Computed values

We ran SevenNet-l3i5 (machine-learned potential) on an ultrathin sheet of ordered W$_{0.5}$Mo$_{0.5}$Se$_2$ (uniaxial ε = +1.5% along the shortest lattice translation) and found that its energy relative to the unstrained cell is 1.499 meV/atom and its uniaxial stress, positive in tension is 0.990 N/m.